Calculated properties

wurtzite GaN, Ag incorporated on the Ga sublattice, charge 0, spin 1, about Cs symmetry, nucleus: Ga with 4 N at 1.94 to 1.95 Å, 1.94 Å from the atom with the most spin, mean of 2 alike, the lower in axial coupling's size of 2 such by HSE06 (remark: the isotropic part lacks core polarization) → gallium-69 hyperfine parameter along the principal axis of weakest coupling -30.5 MHz, ⁶⁹Ga principal hyperfine coupling constant (second largest in magnitude) -30.8 MHz, largest-magnitude principal value of the ⁶⁹Ga hyperfine tensor -31.9 MHz